Computed values

| compound | symmetry | case | theory | result |
|---|---|---|---|---|
| B2 CuPd | Pm-3m, no. 221 | under biaxial strain of -0.5% in the (111) plane | MEAM (force field) | lowest zone-centre optic mode frequency (negative when imaginary) 172.3 1/cm |
| PdRb2AsP | P2_1/m, no. 11 | under biaxial strain of +2.4% in the (001) plane | r2SCAN meta-GGA | lowest zone-centre optic mode frequency (negative when imaginary) 35.84 1/cm; average electronic part of the relative permittivity 6.460; static refractive index n(0) averaged over directions 2.542 |
| ThTeF2 | Pmmn, no. 59 | - | r2SCAN meta-GGA | lowest zone-centre optic mode frequency (negative when imaginary) 65.52 1/cm |
| ordered InAs0.75Sb0.25 | R3m, no. 160 | - | DFT (PBEsol) | lowest zone-centre optic mode frequency (negative when imaginary) 29.31 1/cm |